| Formula | Space group | Case | Method | Remark | Result |
|---|---|---|---|---|---|
| wurtzite GaN | P63mc | O on N's site next to a vacancy of N, net spin 0 μB at charge +2 and 1 μB at charge +1, in a metastable form at charge +2 | r2SCAN | the pair isn't bound at some charges; such values missed their lab check | emission linewidth at 0 K for hole capture by the +1 charge state 0.39 eV |
| amorphous Al2O3 on an amorphous InGaZnO4 substrate | - | O atom (bonded to 1 H at 0.96 Å, 1 Ga at 2.07 Å, 1 In at 2.21 Å and 1 Zn at 2.29 Å; bonded to the added H; 0.9 Å into the amorphous InGaZnO4 from the interface) at an O vacancy with added H (charge +3; 0.4 Å into the amorphous InGaZnO4 from the interface) in a stack | r2SCAN ΔSCF on HSE06 geometries | atoms' shifts narrowly missed their lab check; one small model of the interface; includes a wider rearrangement of the stack; an unsure alignment; atoms move off their sites; the passivant doesn't stay bonded at the defect | O 1s BE shift (reference: mean peak position inside the amorphous InGaZnO4, defect absent) 2.24 eV |
| carbon interstitial close to the amorphous SiO2/amorphous InGaZnO4 interface | - | a-InGaZnO4, 1.4 Å from interface 2, bonding 1 Ga + 2 O (charge +2) / 2 O + 1 Zn (charge 0) | HSE06 | one site in one model; one charge is only metastable; the glass itself may hold the carrier; includes a wider rearrangement of the stack; not converged with the cell's size; this method missed its lab check; includes rebonding | vertical CTL (+1 → +2) referenced to the VBM of a-InGaZnO4 0.62 eV; Franck-Condon relaxation energy in charge state +2 after the vertical transition from +1 2.49 eV; ΔQ between the relaxed geometries of charge states +2 and +1 11.9 amu^½ Å |
| H-covered Ge(111) | - | reaction GaCH3(g) + H* → GaH(CH3)* (insertion in a surface bond) at a surface Ge atom, 1.25 nm² cell | RPBE//r2SCAN+rVV10 | not checked against measurements | adsorption energy of the reactant before it reacts (negative values mean binding) 0.25 eV; ΔE_rxn from the separated reactants to the product -0.86 eV |
| B dopant at the fcc-Cu Σ27[1-10](115) STGB | - | solute coverage of one atom per 1.00 nm² | RPBE | the same calculation in r2SCAN missed its lab check | ΔE_seg for the lowest-energy segregation site, bulk Cu interstitial reference (negative = attractive) -0.83 eV |
| Zn substituting for Ir in amorphous Ir45Ta55 | - | averaged over sites | r2SCAN | not checked against measurements; a learned potential made the glass; only 2 sites gave a value | substitution energy with bulk Zn and bulk Ir as reference states 0.84 eV |
| additional lithium atom in the amorphous HfO2 matrix | - | charge q = +1, EF − E_VBM = Eg/2, mean of the per-cell minimum-energy sites | r2SCAN+rVV10 on r2SCAN geometries | not checked against measurements; a learned potential made the glass | E_sol vs. bulk Li -2.36 eV; solution energy with a gas-phase Li atom as reference -3.98 eV |
| Si vacancy near the interface of Al2O3 on the (0001) face of 4H-SiC | - | Al2O3 on Si-face 4H-SiC(0001), interface 1, 5.9 Å deep in the 4H-SiC, site with 4 C neighbours | HSE06 | one site in one model; the defect moves or rebonds away from this site; this method missed its lab check; includes rebonding | ε_vert(+1 → 0) − E_VBM of 4H-SiC 2.73 eV; Franck-Condon relaxation energy in charge state 0 after the vertical transition from +1 0.70 eV; ε_vert(0 → +1) − E_VBM of 4H-SiC 1.47 eV; Franck-Condon relaxation energy in charge state +1 after the vertical transition from 0 0.56 eV; ΔQ between the relaxed geometries of charge states +1 and 0 10.7 amu^½ Å |